Al7La6 (space group #166), (10-11) face, thickness t = 5.0 Å / PET-OMAD-S (machine-learned potential) / surface energy: 0.89 J/m2
Sn2Al3PtCa3 (space group #189), (10-10) face, thickness t = 6.3 Å / LDA (remark: doubtful: it includes the strain energy of another functional's geometry) / surface energy: 1.09 J/m2
GaBaLiP2 (space group #12), (100) face, thickness t = 10.8 Å / r2SCAN+D3(BJ)-ATM (remark: doubtful: it includes the strain energy of another functional's geometry) / surface energy: 1.07 J/m2
InMnF3 (space group Ama2), (010) surface, 13.5 Å film / optB88-vdW (remark: not the ground state; doubtful: it includes the strain energy of another functional's geometry) / surface energy: 0.16 J/m2
In3Mg4 (space group #176), (0001) face, thickness t = 5.3 Å / PET-OMat-S (machine-learned potential) / surface energy: 0.41 J/m2
AlTaY (space group #129), (100) face, thickness t = 10.1 Å / vdW-DF (remark: doubtful: it includes the strain energy of another functional's geometry) / surface energy: 1.59 J/m2
AgAl3 (space group Pmmn), (010) surface, 8.0 Å film / r2SCAN / surface energy: 1.11 J/m2
Ag8As (space group #139), (100) face, thickness t = 8.7 Å / PBEsol / surface energy: 1.09 J/m2
Cu2Ag7 (space group #2), (100) face, thickness t = 9.6 Å / HSE06 (remark: doubtful: it includes the strain energy of another functional's geometry) / surface energy: 1.01 J/m2
NiPd2Pt3Co4 (space group #123), (110) face, thickness t = 7.5 Å / HSE06 (remark: doubtful: it includes the strain energy of another functional's geometry) / surface energy: 1.64 J/m2
VMnRbCl6 (space group #149), (11-20) face, thickness t = 6.3 Å / SevenNet-l3i5 (machine-learned potential) / surface energy: 0.12 J/m2
AuNaC2 (space group #123), (110) face, thickness t = 7.9 Å / LDA / surface energy: 0.25 J/m2